Simulation summary

At the vdW-DF-C09 level, sodium osmium fluoride (NaOsF6) (R-3m) shows a lowest optical phonon at the zone centre (negative if imaginary) of -67.02 cm⁻¹.
At the DFT (PBEsol) level, the Zr-Cr-Zn compound Zr2CrZn3 (R-3m) shows a net magnetic moment of 0.00 μB per atom.
According to DFT (PBEsol), nickel disilicide (NiSi2) (Cmce) has a resistivity at 300 K of 18.1 μΩ cm. In the lab, NiSi2 (Fm-3m) shows a resistivity of 50 μΩ cm (approximate value, silicide formed at 750 C).
At the DFT (PBEsol) level, potassium copper oxide (K3CuO2) (Ibam) shows a mean electron effective mass of 0.75 electron masses.
According to DFT (r2SCAN), V3Mo3Ge2 (R32) has a volume of 14.1 Å³ per atom.
According to DFT (PBEsol), lithium yttrium sulfide (LiYS2) (P-3m1) has a mean electron effective mass of 0.55 electron masses.
At the DFT (r2SCAN) level, Co5Al4Ge (P4/mmm) (+1% uniaxial strain along [001]) shows a mean transverse strain of -0.324 %.
At the DFT-LDA level, Sr2SeI2 (P-3m1) shows an elastic constant C13 of 13.13 GPa, an elastic constant C33 of 28.10 GPa, an elastic constant C44 of 7.94 GPa and a Poisson's ratio (Hill average) of 0.286.